Calculated properties

gadolinium orthoaluminate perovskite in Pnma (U: 5, valence: 3) was studied in r2SCAN+U, with Gd³⁺ and U = 5 eV, where its top of the occupied 4f states (r2SCAN+U) equals -4.8 eV and its r2SCAN+U energy of the lowest unoccupied 4f state equals 7.0 eV.
Within r2SCAN+U, with Pr³⁺ and U = 5 eV, Pr3RhTe4 in I-42d (U: 5, valence: 3) is found to have a top of the occupied 4f states (r2SCAN+U) of -4.7 eV and a r2SCAN+U energy of the lowest unoccupied 4f state of 1.0 eV.
Within r2SCAN+U, with Gd³⁺ and U = 5 eV, GdMgBO4 in Pnma (U: 5, valence: 3) is found to have a top of the occupied 4f states (r2SCAN+U) of -5.0 eV and a r2SCAN+U energy of the lowest unoccupied 4f state of 6.7 eV.
Ca2ErTaO6 in Pc (U: 2, valence: 3) was studied in r2SCAN+U, with Er³⁺ and U = 2 eV, where its top of the occupied 4f states (r2SCAN+U) equals -0.9 eV and its r2SCAN+U energy of the lowest unoccupied 4f state equals 4.3 eV.